Simulation summary

| Compound | Symmetry | Method | Remark | Bulk over shear modulus | Longitudinal sound speed [km/s] | Transverse sound speed [km/s] | Mean sound speed [km/s] | Debye temperature [K] | Minimum lattice thermal conductivity [W/(m K)] |
|---|---|---|---|---|---|---|---|---|---|
| Pd8Si2As | C2/m | DFT-r2SCAN | metallic, and in good metals electrons carry most of the heat | 4.14 | 4.72 | 2.02 | 2.28 | 277 | 0.81 |